First-principles data

[r2SCANh] NbCo3 in P63mc: Nb spin moment = 0.49 μB, Co spin moment = 2.09 μB
[r2SCAN+rVV10] hexagonal Laves phase NbFe2: Nb spin moment = 0.28 μB, Fe spin moment = 2.58 μB
[HSE06+D3] C15 NbCo2 in Fd-3m: Nb spin moment = 0.51 μB, Co spin moment = 2.08 μB
[AM05] A15 Nb3Al: Nb spin moment = 0.00 μB
[HSEsol] cubic Laves phase NbCr2: Nb spin moment = 0.01 μB, Cr spin moment = 0.08 μB
[DFT (LDA)] lacunar spinel GaNb4S8: Nb spin moment = 0.00 μB
[B3LYP] Nb3Au in Pm-3n: Nb spin moment = 0.18 μB